DFT results

* Ca2AgSbS4 (space group Fmm2): r2SCAN + spin-orbit coupling spin splitting of the valence band 16 meV, valence-band spin-splitting strength α<sub>v</sub> 0.51 eV Å, magnitude of the conduction-band spin splitting 200 meV, conduction-band spin-splitting coefficient α 2.3 eV Å
* Sn<sub>2</sub>ScNaF<sub>8</sub> (space group P-1, #2): r2SCAN + spin-orbit coupling spin splitting of the valence band 0.00 meV, valence-band spin-splitting strength α<sub>v</sub> 0.00 eV Å, magnitude of the conduction-band spin splitting 0.00 meV, conduction-band spin-splitting coefficient α 0.00 eV Å
* WSr<sub>3</sub>O<sub>6</sub> (space group C2/m, #12): r2SCAN + spin-orbit coupling spin splitting of the valence band 0.00 meV, valence-band spin-splitting strength α<sub>v</sub> 0.00 eV Å, magnitude of the conduction-band spin splitting 0.00 meV, conduction-band spin-splitting coefficient α 0.00 eV Å
* Ga<sub>2</sub>LiSbO<sub>6</sub> (space group C2/c, #15): r2SCAN + spin-orbit coupling spin splitting of the valence band 0.00 meV, valence-band spin-splitting strength α<sub>v</sub> 0.00 eV Å, magnitude of the conduction-band spin splitting 0.00 meV, conduction-band spin-splitting coefficient α 0.00 eV Å
* C<sub>13</sub>H<sub>11</sub>Cl<sub>2</sub>N<sub>2</sub>Sb (space group P2<sub>1</sub>/m, #11): r2SCAN + spin-orbit coupling spin splitting of the valence band 0.00 meV, valence-band spin-splitting strength α<sub>v</sub> 0.00 eV Å, magnitude of the conduction-band spin splitting 0.00 meV, conduction-band spin-splitting coefficient α 0.00 eV Å
* ZnRb<sub>2</sub>Cl<sub>2</sub>F<sub>2</sub> (space group I4/mmm, #139): r2SCAN + spin-orbit coupling spin splitting of the valence band 0.00 meV, valence-band spin-splitting strength α<sub>v</sub> 0.00 eV Å, magnitude of the conduction-band spin splitting 0.00 meV, conduction-band spin-splitting coefficient α 0.00 eV Å
* K5La4Si4O16F (space group I-4): r2SCAN + spin-orbit coupling spin splitting of the valence band 0.00 meV, magnitude of the conduction-band spin splitting 14 meV, conduction-band spin-splitting coefficient α 0.07 eV Å
* C34H28N4 (space group C2/m): r2SCAN + spin-orbit coupling spin splitting of the valence band 0.00 meV, valence-band spin-splitting strength α<sub>v</sub> 0.00 eV Å, magnitude of the conduction-band spin splitting 0.00 meV, conduction-band spin-splitting coefficient α 0.00 eV Å
* Ni<sub>2</sub>WC<sub>8</sub>N<sub>8</sub> (space group I4/mcm, #140): r2SCAN + spin-orbit coupling spin splitting of the valence band 0.00 meV, valence-band spin-splitting strength α<sub>v</sub> 0.00 eV Å, magnitude of the conduction-band spin splitting 0.00 meV, conduction-band spin-splitting coefficient α 0.00 eV Å
* Ra<sub>2</sub>RbIO<sub>6</sub> (space group R-3, #148): r2SCAN + spin-orbit coupling spin splitting of the valence band 0.00 meV, valence-band spin-splitting strength α<sub>v</sub> 0.00 eV Å, magnitude of the conduction-band spin splitting 0.00 meV, conduction-band spin-splitting coefficient α 0.00 eV Å
* alpha-GaPO<sub>4</sub>: r2SCAN + spin-orbit coupling spin splitting of the valence band 1 meV, magnitude of the conduction-band spin splitting 0.00 meV
* Ba<sub>3</sub>Ti<sub>3</sub>O<sub>12</sub>B<sub>2</sub> (space group P-62m, #189): r2SCAN + spin-orbit coupling spin splitting of the valence band 0.00 meV, magnitude of the conduction-band spin splitting 0.00 meV
* CuAsO<sub>2</sub> (space group C2, #5): r2SCAN + spin-orbit coupling spin splitting of the valence band 4 meV, magnitude of the conduction-band spin splitting 62 meV
* C<sub>16</sub>H<sub>20</sub>N<sub>8</sub>O<sub>8</sub>Zn (space group P-1, #2): r2SCAN + spin-orbit coupling spin splitting of the valence band 0.00 meV, valence-band spin-splitting strength α<sub>v</sub> 0.00 eV Å, magnitude of the conduction-band spin splitting 0.00 meV, conduction-band spin-splitting coefficient α 0.00 eV Å
* C<sub>3</sub>H<sub>5</sub>N<sub>2</sub>O<sub>4</sub>PZn (space group P2<sub>1</sub>/c, #14): r2SCAN + spin-orbit coupling spin splitting of the valence band 0.00 meV, valence-band spin-splitting strength α<sub>v</sub> 0.00 eV Å, magnitude of the conduction-band spin splitting 0.00 meV, conduction-band spin-splitting coefficient α 0.00 eV Å
* K2NHS2O7 (space group P21/c): r2SCAN + spin-orbit coupling spin splitting of the valence band 0.00 meV, valence-band spin-splitting strength α<sub>v</sub> 0.00 eV Å, magnitude of the conduction-band spin splitting 0.00 meV, conduction-band spin-splitting coefficient α 0.00 eV Å
* Y<sub>3</sub>LiSiS<sub>7</sub> (space group P6<sub>3</sub>, #173): r2SCAN + spin-orbit coupling spin splitting of the valence band 40 meV, magnitude of the conduction-band spin splitting 0.00 meV
* AuCs<sub>4</sub>H<sub>2</sub>Cl (space group P2/m, #10): r2SCAN + spin-orbit coupling spin splitting of the valence band 0.00 meV, valence-band spin-splitting strength α<sub>v</sub> 0.00 eV Å, magnitude of the conduction-band spin splitting 0.00 meV, conduction-band spin-splitting coefficient α 0.00 eV Å
* CaAl4S7 (space group Pmn21): r2SCAN + spin-orbit coupling spin splitting of the valence band 0.00 meV, magnitude of the conduction-band spin splitting 0.00 meV
* Cd<sub>2</sub>Rb<sub>3</sub>Br<sub>7</sub> (space group I4/mmm, #139): r2SCAN + spin-orbit coupling spin splitting of the valence band 0.00 meV, valence-band spin-splitting strength α<sub>v</sub> 0.00 eV Å, magnitude of the conduction-band spin splitting 0.00 meV, conduction-band spin-splitting coefficient α 0.00 eV Å
* C<sub>4</sub>H<sub>12</sub>Cl<sub>4</sub>S<sub>2</sub>Sn (space group P2<sub>1</sub>/c, #14): r2SCAN + spin-orbit coupling spin splitting of the valence band 0.00 meV, valence-band spin-splitting strength α<sub>v</sub> 0.00 eV Å, magnitude of the conduction-band spin splitting 0.00 meV, conduction-band spin-splitting coefficient α 0.00 eV Å
* BaLu2PdO5 (space group P4/mbm): r2SCAN + spin-orbit coupling spin splitting of the valence band 0.00 meV, valence-band spin-splitting strength α<sub>v</sub> 0.00 eV Å, magnitude of the conduction-band spin splitting 0.00 meV, conduction-band spin-splitting coefficient α 0.00 eV Å
* Mg<sub>3</sub>CaFr<sub>4</sub>F<sub>12</sub> (space group R-3m, #166): r2SCAN + spin-orbit coupling spin splitting of the valence band 0.00 meV, valence-band spin-splitting strength α<sub>v</sub> 0.00 eV Å, magnitude of the conduction-band spin splitting 0.00 meV, conduction-band spin-splitting coefficient α 0.00 eV Å
* SnInNaS<sub>4</sub> (space group I-4, #82): r2SCAN + spin-orbit coupling spin splitting of the valence band 4 meV, valence-band spin-splitting strength α<sub>v</sub> 0.08 eV Å, magnitude of the conduction-band spin splitting 0.00 meV
* 2H-AgInO2 (space group P63/mmc): r2SCAN + spin-orbit coupling spin splitting of the valence band 0.00 meV, valence-band spin-splitting strength α<sub>v</sub> 0.00 eV Å, magnitude of the conduction-band spin splitting 0.00 meV, conduction-band spin-splitting coefficient α 0.00 eV Å
* Ga2Te2BrCl (space group Cm): r2SCAN + spin-orbit coupling spin splitting of the valence band 0.00 meV, valence-band spin-splitting strength α<sub>v</sub> 0.14 eV Å, magnitude of the conduction-band spin splitting 0.00 meV
* Sr<sub>7</sub>O<sub>13</sub>B<sub>4</sub> (space group C2/c, #15): r2SCAN + spin-orbit coupling spin splitting of the valence band 0.00 meV, valence-band spin-splitting strength α<sub>v</sub> 0.00 eV Å, magnitude of the conduction-band spin splitting 0.00 meV, conduction-band spin-splitting coefficient α 0.00 eV Å
* Zn<sub>2</sub>BiSbO<sub>6</sub> (space group R3, #146): r2SCAN + spin-orbit coupling spin splitting of the valence band 0.00 meV, valence-band spin-splitting strength α<sub>v</sub> 0.10 eV Å, magnitude of the conduction-band spin splitting 8 meV, conduction-band spin-splitting coefficient α 0.27 eV Å
* RbOH·H<sub>2</sub>O (space group P2<sub>1</sub>/c, #14): r2SCAN + spin-orbit coupling spin splitting of the valence band 0.00 meV, valence-band spin-splitting strength α<sub>v</sub> 0.00 eV Å, magnitude of the conduction-band spin splitting 0.00 meV, conduction-band spin-splitting coefficient α 0.00 eV Å
* Cd<sub>2</sub>Rb<sub>3</sub>SbO<sub>6</sub> (space group C2/m, #12): r2SCAN + spin-orbit coupling spin splitting of the valence band 0.00 meV, valence-band spin-splitting strength α<sub>v</sub> 0.00 eV Å, magnitude of the conduction-band spin splitting 0.00 meV, conduction-band spin-splitting coefficient α 0.00 eV Å
* C<sub>16</sub>H<sub>16</sub>N<sub>2</sub>O<sub>10</sub>Zn (space group P1, #1): r2SCAN + spin-orbit coupling spin splitting of the valence band 0.00 meV, magnitude of the conduction-band spin splitting 0.00 meV
* C<sub>10</sub>H<sub>28</sub>ClN<sub>5</sub>O<sub>11</sub>S (space group C2, #5): r2SCAN + spin-orbit coupling spin splitting of the valence band 0.00 meV, magnitude of the conduction-band spin splitting 0.00 meV